- Au [Fm-3m, No. 225], Nb<sub>Au</sub>: RPBE (remark: the same calculation in PBEsol missed its lab check) isotropic principal value of the elastic dipole (positive if it expands the crystal) -0.1 eV
- Si(100)-(2×1), with one OH and one H on each dimer, and every OH on the same side of the row, O atom (bonded to 2 Si of the surface) of reacted RuO4 (split into O2Ru (on Si) and 2 × O (on Si)), coverage 0.85 per nm²: r2SCAN ΔSCF on r2SCAN+rVV10 geometries (remark: not checked against measurements; other products may be lower) core-level O 1s binding-energy shift (relative to O bonded to Ru in gaseous RuO4) -3.69 eV, initial-state part of the O 1s shift (relative to O bonded to Ru in gaseous RuO4) -2.40 eV, final-state (screening) part of the O 1s shift (relative to O bonded to Ru in gaseous RuO4) -1.29 eV
- polar Pca2₁ Hf<sub>0.5</sub>Zr<sub>0.5</sub>O<sub>2</sub> with cation-site fractions of 12.5% Al and 12.5% Ta, mechanically free, single Hf<sub>12</sub>Zr<sub>12</sub>Al<sub>4</sub>Ta<sub>4</sub>O<sub>64</sub> SQS, monodomain, long axis as 1, polarization as 3, sign of P taken from the fluorite reference: DFT-LDA (remark: not checked against measurements; uncertain, as one strain is very soft; functionals disagree widely) piezoelectric constant d33 -2.2 pm/V
- ordinary In–O bond in the vicinity of the interface of amorphous HfO<sub>2</sub> on amorphous InGaZn<sub>4</sub>O<sub>7</sub>, 0.7 Å into the amorphous InGaZn4O7 from interface 2, total charge 0, reaction: In-O + H2 → In-H + H-O: HISS + transition-state theory with a kT/h prefactor (remark: one path at one site in one model; not checked against measurements) log10 of the zero-point-corrected forward rate per second (at 125 °C) -6.6, log10 of the zero-point-corrected forward rate per second (at 400 °C) 1.6, log10 of the zero-point-corrected reverse rate per second (at 125 °C) -5.5, log10 of the zero-point-corrected reverse rate per second (at 400 °C) 2.3
- F-terminated amorphous Al<sub>2</sub>O<sub>3</sub> (7.2 F nm⁻²), full inhibitor layer of (dimethylamino)trimethylsilane (bound by SiMe3(NMe2) → SiMe3(NMe2)*), inhibitor coverage 0.9 nm⁻² (molecules), 1.11 nm² cell: transition-state theory on ωB97M-V//r2SCAN+rVV10 (remark: r2SCAN+rVV10 missed its lab check on layers' densities and losses; one more molecule would fit; one patch of a glass that a learned potential made; the slab has a lower form) log10 of the rate constant of molecular desorption in s⁻¹ (150 °C) -2.1, log10 of the rate constant of molecular desorption in s⁻¹ (250 °C) 2.1, log10 of the rate constant of molecular desorption in s⁻¹ (350 °C) 4.9, log10 of the rate constant of molecular desorption in s⁻¹ (450 °C) 6.9
- reaction MoF* + H* → Mo* + HF* on Mo/N-terminated β-Mo2N(001): r2SCAN+rVV10//rev-vdW-DF2 (remark: this method puts whole depositions too far uphill) reaction energy (each species adsorbed separately) 2.29 eV
- amorphous In-Ga-Zn-O (In:Ga:Zn = 1:3:6), O atom (neighbours Ga at 1.84 Å (which has 3 O), Ga at 1.84 Å (4 O), Zn at 1.97 Å (4 O); 3.09 Å from the defect) at an O vacancy (charge +1; the missing O was bonded to 2 Ga and 2 Zn; nearest metals Ga at 1.8 Å, Zn at 1.9 Å, Ga at 2.4 Å, Zn at 2.4 Å and Ga at 3.5 Å): r2SCAN meta-GGA (remark: a learned potential made the glass; this form is never the stable one in HSE06) net s spin on the atom (in its PAW sphere) 0.004 electrons, net p spin on the atom (in its PAW sphere) 0.068 electrons
- hydroxylated h-La<sub>2</sub>O<sub>3</sub>(0001) with 10.0 OH nm⁻², reaction OH* + BuSH → SBu* + H2O (BuSH = butanethiol), 1.20 nm² periodic slab, gas held at 10 Pa: transition-state theory on HSE06-D3(BJ)//r2SCAN+rVV10 (remark: r2SCAN+rVV10 missed its lab check on sticking probabilities; an upper limit; no saddle was found; the slab has a lower form; the surface has many forms, and lower ones may exist) log10 of the reaction probability per collision (250 °C) 0.0
- a parallel bilayer of WS2 in AbA BcB stacking, sites lettered from the bottom, anions in capitals, doped by two symmetric gates, carriers at 300 K, atoms held fixed, steps are vacuum above minus below, each extrapolated to the plane midway between the outermost atoms: rev-vdW-DF2 with spin-orbit coupling (remark: the same calculation in r2SCAN+rVV10 missed its lab check) electrostatic potential step with 3×10¹³ electrons per cm² -18.6 mV
- Si at the symmetric (10-12)[1-210] tilt GB in Ru (hcp), with 1.46 solute atoms per square nanometre: r2SCAN meta-GGA (remark: this method missed its lab check) segregation energy from its most stable site in bulk Ru (negative if bound) (most stable site) -1.07 eV
- β-Si<sub>3</sub>N<sub>4</sub>, Re<sub>Si</sub>: r2SCAN meta-GGA (remark: the spin is unsure) unpaired electrons (charge +2) 1, unpaired electrons (charge +1) 2, unpaired electrons (charge 0) 1, unpaired electrons (charge -1) 0.0, unpaired electrons (charge -3) 0.0, unpaired electrons (charge -4) 1
- gas-phase dissociative electron attachment e⁻ + FeCp(OH) → FeCp⁻ + OH: r2SCAN-D4//ωB97X-D3(BJ) (remark: not checked against measurements) thermochemical threshold energy at 0 K 3.63 eV
- pair of neutral Ca and As atoms in vacuum, CM-frame energies, classical scattering off the repulsive wall of the lowest electronic state found: scalar-relativistic MP2 (remark: not checked against measurements) momentum-transfer cross section (at 100 eV) 3.93 Å², momentum-transfer cross section (at 300 eV) 2.31 Å², momentum-transfer cross section (at 1000 eV) 1.12 Å², momentum-transfer cross section (at 3000 eV) 0.557 Å²
- low-density a-InGaZnO<sub>4</sub> model with ρ = 4.75 g·cm⁻³, Zn atom (bonded to 3 O and 1 H; to 4 O without the defect; 1.88 Å from the defect) at an O vacancy holding two H (charge 0; as two H on metals; the missing O was bonded to 2 In, 1 Ga and 1 Zn; nearest metals In at 2.0 Å, Ga at 2.3 Å, In at 2.5 Å, Zn at 2.5 Å and Zn at 3.4 Å): r2SCAN meta-GGA (remark: such values missed their lab check; a learned potential made the glass) quadrupole coupling C_Q of ⁶⁷Zn 31.2 MHz, field-gradient asymmetry η 0.68
- TiRe [Pm-3m, No. 221], single-crystalline, specularity parameter p = 0, average over crystal orientations: RPBE + a Boltzmann size-effect model (remark: not checked against measurements; its bulk resistivity comes from a calculation that missed its lab check) thin-film resistivity at 295 K (5 nm thick) 12.9 μΩ cm, thin-film resistivity at 295 K (10 nm thick) 9.84 μΩ cm, thin-film resistivity at 295 K (20 nm thick) 8.21 μΩ cm, thin-film resistivity at 295 K (50 nm thick) 7.24 μΩ cm
- pseudomorphic Ru on the bare W-face of WC(0001), 1-monolayer film: r2SCAN+rVV10 work function 4.22 eV, shortest distance from the first layer to substrate W 2.61 Å, Bader charge per atom of the first layer -0.42 e, magnitude of the top layer's Hirshfeld spin moment per atom 0.00 μB, top layer's d-band centre relative to the Fermi level -0.96 eV
- CH<sub>2</sub>NH<sub>2</sub>* dissociation to CHNH<sub>2</sub>* + H* on the (110) face of the γ phase of TiAl, Al-terminated: rev-vdW-DF2 C-H distance in the transition state (breaking bond) 1.62 Å, magnitude of the transition state's imaginary frequency (rigid slab) 1074 cm-1, net Bader charge on the adsorbate in the transition state -1.61 e, zero-point correction to the forward barrier -0.18 eV
- Ag segregant at the Σ3 (112)[1-10] STGB in bcc Mo, one impurity atom per 0.73 nm²: r2SCAN meta-GGA (remark: only its sign was checked against measurements) Rice-Wang change in the work of separation per solute atom (negative if embrittling) (solute at its most stable site on either fracture surface) -1.84 eV, change in the work of separation per area (solute at its most stable site on either fracture surface) -0.40 J/m²
- Zn/O co-substituted wurtzite GaN (4.17% of cation sites Zn, 4.17% of anion sites O), 0 GPa, Ga<sub>46</sub>Zn<sub>2</sub>N<sub>46</sub>O<sub>2</sub> quasirandom supercell, single configuration: DFT (PBEsol) (remark: not checked against measurements) electromechanical coupling kt² 1.5 %
- wurtzite ZnO [P63mc], interstitial F, charge -1: DFT (PBEsol) distance from F to Zn (the 3 nearest Zn) 2.03 Å, stretching force constant between F and Zn (the 3 nearest Zn) 4.6 eV/Å², distance from F to O (the 3 nearest O) 2.36 Å, stretching force constant between F and O (the 3 nearest O) 5.1 eV/Å², distance from F to Zn (the 4th to 6th nearest Zn) 2.50 Å, stretching force constant between F and Zn (the 4th to 6th nearest Zn) -0.1 eV/Å²
- gaseous Mn(MeCp)(CO)2, name: dicarbonyl(methylcyclopentadienyl)manganese: ωB97M-V//ωB97X-D3(BJ) (remark: a ground state's spin is unsure) ground-state spin multiplicity 3
- gaseous CF3OH, name: trifluoromethanol: ωB97M-V//ωB97X-D3(BJ) change in the cation's energy on relaxing from the neutral's geometry -0.78 eV
- cleavage of chlorine from surface-bound SiCl<sub>2</sub>, with SiCl and Cl both staying adsorbed, on Mo<sub>3</sub>Si(110) terminated by silicon: harmonic transition-state theory on rev-vdW-DF2 (remark: this method missed its lab check on barriers) log10 of the forward rate constant in s⁻¹ (200 °C) 8.3, log10 of the forward rate constant in s⁻¹ (300 °C) 9.1, log10 of the forward rate constant in s⁻¹ (400 °C) 9.6, log10 of the backward rate constant in s⁻¹ (300 °C, per site at unit coverages) 8.8, log10 of the reaction probability per collision from the gas (300 °C) 0.0
- non-crystalline In-Ga oxide of metal composition In:Ga = 1:5, O atom (bonded to 3 Ga at 1.83 to 1.90 Å), quenched, defect-free, sample ID 1: r2SCAN meta-GGA (remark: such values missed their lab check; a learned potential made the glass) quadrupole coupling C_Q of ¹⁷O 6.22 MHz, field-gradient asymmetry η 0.33
- Cl atom loss from gaseous ZrH<sub>3</sub>Cl to form ZrH<sub>3</sub>: B2GP-PLYP-D3(BJ)//ωB97X-D3(BJ) (remark: not checked against measurements) bond dissociation energy at 0 K 5.31 eV
- polar o-ZrO<sub>2</sub> with 12.5% of the cations replaced by Ce, (111) film, +2% biaxial strain, Zr<sub>28</sub>Ce<sub>4</sub>O<sub>64</sub> SQS cell, single domain, axis 1 = long axis, axis 3 ∥ P (fluorite reference): r2SCAN+rVV10 clamped-ion piezoelectric constant e33 0.62 C/m², internal-strain part of the piezoelectric constant e33 -2.27 C/m², clamped-ion elastic constant C33 397 GPa
- ion-pair production in the gas phase (e + CFCl → CCl⁺ + F⁻ + e): PBE0-D3(BJ)//ωB97X-D3(BJ) (remark: not checked against measurements) thermochemical threshold energy at 0 K 10.75 eV
- wurtzite GaN with 8.33% Ca and 8.33% Hf on the cation sublattice, (0001)-oriented film at -2% biaxial strain, single Ga<sub>40</sub>Ca<sub>4</sub>Hf<sub>4</sub>N<sub>48</sub> special quasirandom structure: DFT-LDA (remark: not checked against measurements) longitudinal sound speed along c at open circuit 7.28 km/s
- 2H-MoS<sub>2</sub>, Cl<sub>i</sub>, Δμ<sub>i</sub> = 0 for all elements, relative to the elemental phases: HSE06 hybrid DFT (remark: a lower state may be missing; not checked against measurements) formation energy with Fermi level in mid gap 2.83 eV, most stable charge with Fermi level in mid gap -1 e, formation energy with Fermi level at valence band top (charge +1) 2.56 eV, formation energy with Fermi level at valence band top (charge -1) 3.55 eV
- Ni adatom on NiAl(111) (CsCl-type, Al-terminated), most stable termination, unreconstructed: r2SCAN meta-GGA (remark: not checked against measurements; this ideal face wouldn't be stable in equilibrium) effective formation energy (against the bulk, stoichiometric crystal at 300 °C) -0.14 eV
- Al+Ta co-substituted Hf<sub>0.5</sub>Zr<sub>0.5</sub>O<sub>2</sub> with the tetragonal P42/nmc structure (cation-site fractions: 6.25% Al, 6.25% Ta), lattice-matched to the polar phase's (001) plane under +2% biaxial strain, own minimum-energy orientation, cation disorder from a single Hf<sub>14</sub>Zr<sub>14</sub>Al<sub>2</sub>Ta<sub>2</sub>O<sub>64</sub> SQS: DFT (PBEsol) (remark: not checked against measurements; the tetragonal cell is distorted, and is tetragonal only on average) mean optical permittivity 5.12
- a-ZrSiO<sub>4</sub>, reaction Si-O + H2O → Si-OH + H-O of one molecule with one Si-O bond, single representative site, bond length 1.58 Å, bond angle 140° at the leaving O, nearest neighbors 4 O for the attacked Si and 1 Si and 1 Zr for the leaving O: r2SCAN+rVV10 (remark: a learned potential made the glass; other bonds change too; the attacked bond doesn't fully break) zero-point correction to the transition-state energy (relative to the free gas and the empty glass) 0.01 eV, zero-point correction to the reaction energy (from the free gas and the empty glass) 0.12 eV